Simulation summary

Compound  Space group  Functional  Remark  net magnetization [μB/atom]  observed
silicon phosphide (SiP)  P-3m1  r2SCAN  -  0.00  -
BeCuLiS4Si  I-4  HSE06  -  0.00  -
Cl3Hf2K6Te6Zr  P-31m  r²SCAN+rVV10  -  0.00  -
MgSnTe2  P63mc  r²SCAN+rVV10  -  0.00  -
Ba2O16Te7  P1  r2SCAN  -  0.00  -
beryllium diphosphide (BeP2)  C2/c  HSE06  -  0.00  -
tantalum manganese boride (Ta2MnB2)  P4/mbm  r2SCAN  -  0.00  -
platinum(IV) oxide (PtO2)  R-3m  r²SCAN+D4  -  0.00  -
BCuSe2  Pna21  HSE06  -  0.00  -
scandium titanium tungsten carbide (ScTi2W3C6)  R3m  PBEsol  -  0.00  -
FePd3 intermetallic  P63/mmc  r2SCAN  -  1.07  FePd3 (Cu3Au type, Pm-3m): saturation moment per atom = 1.09 μB (0 K, ordered state)
Ag2Ba3Dy2O5Te2  Cmcm  r²SCAN+rVV10  4f moments left out  0.00  -
In2SSe2  P61  r²SCAN+rVV10  -  0.00  -
orthorhombic germanium monosulfide  Pnma  r²SCAN+D4  -  0.00  -
CaSm2Ni2 intermetallic  R-3m  r2SCAN  4f moments left out; the magnetic order is undecided  0.03  -
BaTeF6  P-1  r²SCAN+rVV10  -  0.00  -
Be2Si3CN4  Cmc21  HSE06  -  0.00  -
tristrontium silicate (Sr3SiO5)  P4/ncc  r²SCAN0  -  0.00  -
cesium gallium tin telluride (CsGaSnTe4)  P4/n  r²SCAN+rVV10  -  0.00  -
MgCd2GeTe2Se2  R3m  r²SCAN+rVV10  -  0.00  -
PtInAs  F-43m  r²SCAN+rVV10  -  0.00  -
CdGeK2Te6Zn2  C2/c  r2SCAN  -  0.00  -
titanium niobium oxide (TiNb3O6)  P6322  r2SCAN  the magnetic order is undecided  0.10  -
Bi4Ti3O12  Aea2  r²SCANh  -  0.00  -